{"compound": "the gas-phase dissociative ionization e⁻ + PH(OMe) → PH⁺ + OCH3 + 2 e⁻", "method": "r2SCAN-D4//ωB97X-D3(BJ)", "remark": "not checked against measurements", "0 K thermochemical limit for the reaction [eV]": 13.54}
{"compound": "free pair of neutral potassium and manganese atoms", "system": "lowest electronic state found, relative to the separate atoms", "method": "scalar-relativistic r2SCAN", "remark": "not checked against measurements", "pair interaction energy at an interatomic distance of 0.2 Å [eV]": 9060.1, "pair interaction energy at an interatomic distance of 0.25 Å [eV]": 5669.8, "pair interaction energy at an interatomic distance of 0.3 Å [eV]": 3702.7, "pair interaction energy at an interatomic distance of 0.35 Å [eV]": 2490.9, "pair interaction energy at an interatomic distance of 0.4 Å [eV]": 1730.6, "pair interaction energy at an interatomic distance of 0.45 Å [eV]": 1246.0}
{"compound": "gas-phase dissociative ionization e⁻ + GaMe(NHtBu) → Ga(NHtBu)⁺ + CH3 + 2 e⁻", "method": "PBE0-D3(BJ)//ωB97X-D3(BJ)", "remark": "not checked against measurements", "0 K thermochemical limit for the reaction [eV]": 8.70}
{"compound": "an adlayer of Cp on Si-terminated TiSi(210) (axes b < c < a)", "system": "1.95 nm² cell", "method": "RPBE//rev-vdW-DF2", "remark": "not checked against measurements; a forced packing, past saturation", "mean reaction energy per adsorbate for forming the adlayer from CH4(g) and H2(g), at 4.6 nm⁻² [eV]": 7.47}
{"compound": "α-quartz SiO2(0001) slab with a geminal hydroxyl coverage of 9.7 OH/nm²", "system": "ordered monolayer of the silanetriol C12H12O3Si (O-H* + R-Si(OH)3 → O-Si(OH)2R* + H2O, R = biphenyl-4-yl), 3.25 molecules per nm², 2 per cell", "method": "rev-vdW-DF2", "remark": "the silanes aren't cross-linked", "mean number of surface anchoring bonds [per molecule]": 1, "mean Si_ads–O_surf bond length [Å]": 1.65}
{"compound": "free pair of neutral germanium and mercury atoms", "system": "lowest electronic state found, positive if the Hg end is positive", "method": "scalar-relativistic r2SCAN", "dipole moment μ at an interatomic distance of 1.4 Å [D]": 0.37, "dipole moment μ at an interatomic distance of 1.5 Å [D]": 0.64, "dipole moment μ at an interatomic distance of 1.6 Å [D]": 0.86, "dipole moment μ at an interatomic distance of 1.8 Å [D]": 1.19, "dipole moment μ at an interatomic distance of 2 Å [D]": 1.44, "dipole moment μ at an interatomic distance of 2.2 Å [D]": 1.60}
{"compound": "InGaZnO4 (amorphous, low density, 4.75 g/cm³)", "system": "O atom (of a hydroxyl; neighbours Zn at 1.96 Å (which has 4 O), Zn at 2.02 Å (4 O), In at 2.52 Å (5 O); H at 0.963 Å; 0.96 Å from the defect) at interstitial H (charge +1; as a hydroxyl; nearest metals Zn at 2.6 Å, Zn at 2.6 Å and In at 3.1 Å), 1 eV broadening, energy scale calibrated to ZnO's measured peak", "method": "r2SCAN with a full core hole", "remark": "such values missed their lab check; a learned potential made the glass", "oxygen K-edge XAS onset (0.25 Mb cross-section threshold) [eV]": 533.51, "O K-edge XAS centroid (528–548 eV) [eV]": 538.96, "photon energy hν of the single maximum in the O K-edge photoabsorption cross-section [eV]": 535.8}
{"compound": "a 2-atom Mo cluster on Si(100)-(2×1), with one Cl on each dimer atom", "system": "lowest form found, including any reaction with the surface", "method": "rev-vdW-DF2", "remark": "the same calculation in r2SCAN+rVV10 missed its lab check; an atom lies within the surface; may include a change of the surface itself; includes the cost of raising sunken adatoms to the surface; it reacts with the surface, and a lower structure may well be missing", "island binding energy per atom with respect to well-separated adatoms (> 0 if bound) [eV]": 1.03}
{"compound": "SiO2 on Si0.75Ge0.25(001) biaxially strained to the Si lattice constant", "system": "Si atom (bonded to 1 Ge at 2.38 Å and 2 Si at 2.39 to 2.44 Å; 2.1 Å from the defect's centre; 3.7 Å into the Si0.75Ge0.25 from the interface) at a Si vacancy (charge 0; 4.8 Å into the Si0.75Ge0.25 from the interface) in a stack", "method": "PBEsol ΔSCF on HSE06 geometries", "remark": "atoms' shifts narrowly missed their lab check; one small model of the interface; the alloy is an ordered stand-in; the frozen core made Si's shifts 12% too large in test molecules", "Si 2p core-level shift relative to the same atom in the defect-free structure [eV]": 0.06, "Si 2p core-level shift in the initial-state approximation, with respect to the same atom in the absence of the defect [eV]": 0.49, "core-hole screening contribution to the Si 2p shift with respect to the same atom in the absence of the defect [eV]": -0.43}
{"compound": "a-In–Ga–Zn–O with cation ratio In:Ga:Zn = 2:3:1", "system": "In atom (neighbours O at 2.10, 2.12, 2.14, 2.17 and 2.23 Å; nearest metal Ga at 3.15 Å; 2.13 Å from the defect) at an O vacancy (charge +1; the missing O was bonded to 1 In and 2 Ga; nearest metals Ga at 1.7 Å, In at 2.1 Å, Ga at 2.3 Å, Ga at 3.2 Å and Ga at 3.7 Å)", "method": "DFT (r2SCAN)", "remark": "not checked against measurements; a learned potential made the glass; this method's Ga and In couplings were 30 to 70% too small in two measured radicals; the isotropic part lacks core polarization; this form is never the stable one in HSE06", "isotropic hyperfine interaction with the indium-115 nucleus [MHz]": 359, "¹¹⁵In HFCC (smallest-magnitude principal component) [MHz]": 336, "¹¹⁵In hyperfine interaction along the principal axis of second-strongest coupling [MHz]": 338, "principal hyperfine parameter Aii of ¹¹⁵In (largest in magnitude) [MHz]": 402}
{"compound": "diamond-cubic Ge", "space_group": "Fd-3m", "system": "interstitial Ni, neutral, 1e20 defects/cm³", "method": "PBEsol (partly with r2SCAN force constants) + T-matrix and Boltzmann transport", "remark": "the same calculation in r2SCAN missed its lab check; the host's gap nearly or wholly closes in this functional; rough, as an atom is too loosely held to be harmonic; sensitive to a small gap between the defect's levels", "mean phonon-defect scattering rate τ⁻¹ at 0.5 THz from the force-constant perturbation VK alone [ns⁻¹]": 0.010, "mean phonon-defect scattering rate τ⁻¹ at 1 THz from the force-constant perturbation VK alone [ns⁻¹]": 0.24, "mean phonon-defect scattering rate τ⁻¹ at 1.5 THz from the force-constant perturbation VK alone [ns⁻¹]": 16, "mean phonon-defect scattering rate τ⁻¹ at 2 THz from the force-constant perturbation VK alone [ns⁻¹]": 52, "mean phonon-defect scattering rate τ⁻¹ at 3 THz from the force-constant perturbation VK alone [ns⁻¹]": 61, "mean phonon-defect scattering rate τ⁻¹ at 4 THz from the force-constant perturbation VK alone [ns⁻¹]": 15}
{"compound": "reaction TiCpCl* → TiCl* + (Cp)* on Al-terminated γ-TiAl(110)", "method": "RPBE//rev-vdW-DF2", "remark": "may include the slab's own magnetism; the saddle has no imaginary mode on a rigid slab", "activation energy from the adsorbed reactant [eV]": 1.64}
{"compound": "I loss from adsorbed CH3I to give CH3* and I* on β-Mo2N(001) with Mo/N termination", "method": "r2SCAN+rVV10//rev-vdW-DF2", "remark": "not checked against measurements", "energy change of the surface reaction, each species adsorbed on its own [eV]": -2.25}
{"compound": "gaseous BFCl", "system": "name: chlorofluoroboron", "method": "ωB97X-D3(BJ)", "harmonic vibrational frequency of mode 1 of 3 (ascending order) [cm⁻¹]": 384, "harmonic vibrational frequency of mode 2 of 3 (ascending order) [cm⁻¹]": 811, "harmonic vibrational frequency of mode 3 of 3 (ascending order) [cm⁻¹]": 1337}
{"compound": "a-In–Ga–Zn–O with cation ratio In:Ga:Zn = 5:1:6", "system": "O atom (bonded to 1 Ga and 3 Zn; 3.61 Å from the defect) at interstitial H (charge -1; as a hydroxyl; nearest metals Zn at 2.3 Å, Zn at 2.4 Å, Zn at 2.8 Å, Zn at 2.8 Å and In at 2.8 Å)", "method": "HSE06 on r2SCAN geometries", "remark": "such values missed their lab check; a learned potential made the glass; it may ionize in a larger cell; metals trap two of the electrons, and in HSE06 such forms are almost never as stable as charge +1; includes a lasting rearrangement of the glass", "¹⁷O quadrupole coupling constant (C_Q) [MHz]": -3.44}
{"compound": "a parallel bilayer of CdI2-type CaCl2 on InSe sliding from AbbA BcA to AbbA CaB stacking", "system": "sites lettered from the bottom, anions in capitals, strained to a common lattice", "method": "r2SCAN+rVV10", "remark": "not checked against measurements", "lattice parameter a [Å]": 4.026, "biaxial lattice strain on InSe [%]": 0.52, "biaxial strain of the CdI2-type CaCl2 layer [%]": -1.2, "shift in the vacuum electrostatic potential step, Δ(V_above − V_below) [mV]": -71.4, "switchable P_2D (half the absolute change in vertical dipole per area) [pC/m]": 0.316, "interlayer binding energy (in AbbA CaB stacking) [meV/Å²]": 11.54}
{"compound": "cubic ZrN", "space_group": "Fm-3m", "system": "Ag diffusion via vacancies, on N's site, paired with a vacancy of N, rich limits set by the pure elements or spontaneous vacancies, ignoring other compounds", "method": "DFT (r2SCAN)", "remark": "this method missed its lab check; diffusion in real samples may be far faster", "activation energy of diffusion with equilibrium vacancies, Zr-rich [eV]": 3.20, "activation energy of diffusion with equilibrium vacancies, N-rich [eV]": 5.42}
{"compound": "AlH3(N(CH3)3) adsorbed on Al/Sc-terminated Al3Sc(111) precovered with 10.3 Sc per nm²", "system": "1.16 nm² cell", "method": "optB88-vdW//rev-vdW-DF2", "remark": "the same calculation in rev-vdW-DF2 missed its lab check on clean surfaces; it may split as it lands", "E_ads (negative if bound) [eV]": -2.73}
{"compound": "a-SiCN:H (39 at.% H, Si36N22C28H54)", "system": "one H2 molecule, at one cell's bottleneck, centred 1.96 Å from the nearest atom of the undisturbed glass, closest contact H to H 1.84 Å", "method": "rev-vdW-DF2 on r2SCAN+rVV10 geometries", "remark": "not checked against measurements; the glass is a bond-switching model", "permeation energy barrier ΔE_perm (top of the easiest pathway through the glass, with the free gas as zero) [eV]": 0.16, "energy barrier for diffusion along the easiest path through the glass (highest point minus lowest-energy site) [eV]": 0.29}
{"compound": "gaseous PCl4", "system": "name: phosphorus tetrachloride", "method": "binary-encounter-Bethe (BEB) theory on Hartree-Fock orbitals with an ωB97M-V threshold", "remark": "not checked against measurements", "10 eV total electron ionisation (EI) cross-section [Å²]": 0.125, "12 eV total electron ionisation (EI) cross-section [Å²]": 0.325, "15 eV total electron ionisation (EI) cross-section [Å²]": 1.58, "20 eV total electron ionisation (EI) cross-section [Å²]": 5.08, "30 eV total electron ionisation (EI) cross-section [Å²]": 9.99, "50 eV total electron ionisation (EI) cross-section [Å²]": 14.0}
{"compound": "hydrogen-covered Si(001)-(2×1) surface, apart from the reaction site, with one arsenic atom directly underneath that site", "system": "reaction Ge2H6(g) → GeH3* + GeH3* (dissociative adsorption) at the two atoms of one dimer (bare Si and bare Si), 2.36 nm² cell", "method": "HSE06-D3(BJ)//r2SCAN+rVV10", "remark": "r2SCAN+rVV10 missed its lab check on barriers", "activation barrier from the adsorbed state [eV]": 0.83, "ΔETS with reactants at infinite separation as reference [eV]": 0.19, "overall energy barrier (largest rise from any state to a later one) [eV]": 0.83}
{"compound": "monoclinic HfO2(-111) ALD starting surface with 2.3 terminal hydroxyls and 2.3 bridging hydroxyls (OH) per nm²", "system": "reaction O-H* + MoF6 → O-MoF5* + HF (first ligand exchange), 1.31 nm² cell", "method": "r2SCAN+rVV10", "remark": "not checked against measurements; includes a rearrangement after desorption; other bonds change too", "energy needed to release the adsorbed product into the gas phase [eV]": -0.22}
{"compound": "Cu native-oxide surrogate, Cu2O(100) with 5.6 bridging OH per square nanometer", "system": "MoO2Br2 adsorbed, 1.43 nm² cell", "method": "transition-state theory on r2SCAN+rVV10", "remark": "not checked against measurements; an electron probably moves on adsorption", "molecular desorption activation energy from the local Arrhenius slope at 250 °C [eV]": 1.39, "log10 of the prefactor of molecular desorption in s⁻¹ at 250 °C": 17.7, "log10[k_des,mol (s⁻¹)] at 150 °C": 1.1, "log10[k_des,mol (s⁻¹)] at 250 °C": 4.3, "log10[k_des,mol (s⁻¹)] at 350 °C": 6.4, "log10[k_des,mol (s⁻¹)] at 450 °C": 8.0}
{"compound": "a-In–Ga–Zn–O with cation ratio In:Ga:Zn = 4:1:1", "system": "O atom (neighbours Ga at 1.89 Å (which has 4 O), Zn at 2.08 Å (4 O), In at 2.14 Å (6 O), In at 2.40 Å (6 O)), defect-free, quenched sample 3", "method": "HSE06 ΔSCF on r2SCAN geometries", "remark": "not checked against measurements; a learned potential made the glass", "XPS chemical shift ΔEb of the O 1s level relative to its mean in the defect-free film [eV]": 0.88}